First-principles data

Crystal  Symmetry  System  Method  Remark  Result
the reaction TiI4* → TiI3* + I* on Al-terminated Al3Ti(110) precovered with 5.7 C2H5 per nm²  -  1.4 nm² cell  rev-vdW-DF2  the saddle has no imaginary mode on a rigid slab; the program warned about an electronic state; the layer rearranges into a higher form than its reference, and a lower one may exist  Ti-I separation at the saddle point for the dissociating bond 3.76 Å; zero-point energy contribution to the forward activation barrier -0.01 eV
a-SiO2 with 4.1 F atoms/nm²  -  etch step (*O)2SiF2 + HF(g) → (*O)SiF3 + *OH (HF breaking the Si-O back bond; once the site has reacted with 1 HF), at the Si that starts bonded to F at 1.56, F at 1.57, O at 1.60 and O at 1.60 Å, whose 1.60 Å bond breaks, 1.45 nm² cell  r²SCAN+rVV10  one edge is a state of the slab's back; one patch of a glass that a learned potential made; one site of one small amorphous model; the surface is metastable, as it has a lower form  E_HOMO (slab, before reaction, vs. vacuum) -8.84 eV; LUMO level of the slab before the etch step (E_vac = 0) -2.33 eV
F-doped amorphous In-Zn-O (one F_O, In:Zn = 5:1)  -  at an O site originally bonded to Zn at 1.86 Å, Zn at 1.98 Å, In at 2.04 Å  HSE06 (relaxed in HSE06)  a learned potential made the glass; not checked against measurements; one site in one model  Fermi level, counted upwards from the conduction band minimum, at which the ion takes two electrons and parts into a neutral O vacancy and a distant ion (charge +1) 0.41 eV
aqueous-phase Ge-H oxidation of GeH3-H by H2O2 with HCl  -  3 further explicit waters, etchant at 1 mol/L, its parts already together, one-step oxidation  ωB97M-V/SMD//B3LYP-D4  this method missed its lab check; B3LYP-D4 and ωB97M-V disagree, so the saddle may be misplaced; probably too high, as this functional overestimates saddles with a long O-O bond; ωB97M-V's barriers for Ge and SiGe are far above those from measured etch rates  electronic part (gas phase) of the Gibbs activation barrier at 25 °C 92.8 kJ mol⁻¹; contribution of implicit solvation to the free energy of activation at 25 °C 8.7 kJ mol⁻¹; zero-point energy contribution to the Gibbs free energy of activation at 25 °C -6.3 kJ mol⁻¹; thermal enthalpy contribution to ΔG‡ at 25 °C 2.4 kJ mol⁻¹; ΔG‡ − ΔH‡ at 25 °C (entropic term, −TΔS‡) 35.3 kJ mol⁻¹
OH adsorbed on Cu(100), with half a layer of Cl in fourfold hollows (c(2×2))  -  coverage 0.99 per nm², intact  r²SCAN+rVV10  -  adsorbate net charge from Bader analysis -0.60 e; work function shift upon adsorption 0.13 eV; unsigned net spin moment of the adsorbate by Hirshfeld population analysis 0.00 Bohr magnetons
bare TiO2 anatase (101) surface  -  F atom (bonded to Ti of the surface) of reacted SiF4 (split into F3Si (on O and Ti) and F (on Ti)), coverage 0.86 per nm²  HSE06 ΔSCF on r²SCAN+rVV10 geometries  its lab check passed, but had no case like this; other products may be lower  BE(F 1s) relative to E_vac of the surface prior to adsorption (single-line experimental calibration) 689.36 eV
alpha-aluminum(III) oxide  R-3c  N substituting for O complexed with Ge substituting for Al, charge +1, spin 1/2, about C1 symmetry, nucleus: Ge with 1 N at 1.85 Å and 5 O at 1.85 to 1.99 Å, part of the defect, 1.85 Å from the atom with the most spin  PBEsol on HSE06 geometries  -  ⁷³Ge quadrupolar coupling constant 33.9 MHz; spin density integrated over the atom's Voronoi cell -0.002 electrons
amorphous In-Ga-Zn oxide (In:Ga:Zn = 1:3:2)  -  O atom (neighbours Ga at 1.84 Å (which has 3 O), Ga at 1.88 Å (4 O), Zn at 2.02 Å (4 O); 3.26 Å from the defect) at an O vacancy with one H 3.9 Å away (charge 0; as H on metal; the missing O was bonded to 2 Ga and 1 Zn; the metals nearest to the vacant site are Zn at 1.4 Å, Ga at 1.9 Å, Ga at 2.3 Å, Zn at 3.1 Å and Zn at 3.7 Å)  r²SCAN  not checked against measurements; a learned potential made the glass; this form is never the stable one in HSE06  contact hyperfine parameter for O-17 -33.0 MHz; principal ¹⁷O HFCC (smallest in magnitude) -22.1 MHz; ¹⁷O hyperfine coupling Ayy (intermediate-magnitude principal value) -22.5 MHz; principal value of A(¹⁷O) with the largest magnitude -54.3 MHz
amorphous mixed oxide of indium, gallium and zinc in the atomic proportions 2:1:3  -  O atom (neighbours Zn at 1.92 Å (which has 4 O), Zn at 1.97 Å (4 O), In at 2.19 Å (5 O), In at 2.20 Å (6 O); 2.67 Å from the defect) at an O vacancy holding one H (charge +1; as H on metal; the missing O was bonded to 2 In and 2 Zn; nearest metals Zn at 2.0 Å, In at 2.1 Å, In at 2.4 Å, Zn at 2.5 Å and Zn at 3.5 Å)  HSE06 ΔSCF on r²SCAN geometries  not checked against measurements; a learned potential made the glass; without the cell's charged background, about 0.2 eV higher per unit of positive charge  O 1s BE shift vs. mean O BE of the defect-free film 0.48 eV
the reaction Al(CH3)3* → Al(CH3)2* + CH3* on Al/Cu-terminated η2-CuAl(001) (axes b < c < a)  -  -  r²SCAN+rVV10//rev-vdW-DF2  this method puts whole depositions too far uphill  reaction energy with each species adsorbed separately -0.12 eV
reaction RuCp2* → Ru(cyclo[CCHCHCHCH])(Cp)* + H* on Al-terminated RuAl(100) precovered with 16.1 H per nm²  -  1.61 nm² cell  RPBE//rev-vdW-DF2  the barrier may be too high, as the path starts above the reactants' lowest state; the barrier may be too low, as DFT didn't follow the whole path; it binds differently on the clean surface  ΔΔE_TS (covered − clean, each vs. gas phase) -0.98 eV
bixbyite diindium trioxide  Ia-3  N substituting for O complexed with Ga substituting for In, charge 0, spin 1/2, on the In site with 6 O at a mean 2.19 Å, about C1 symmetry, nucleus: Ga with 4 O at 1.97 to 2.25 Å and 1 N at 2.00 Å, part of the defect, 2.0 Å from the atom with the most spin  r²SCAN on HSE06 geometries  the isotropic part lacks core polarization; in a test radical the isotropic part was over 25% off the all-electron value  A_iso(⁶⁹Ga) -118 MHz; ⁶⁹Ga anisotropic hyperfine parameter b (A∥ = a + 2b) -1.64 MHz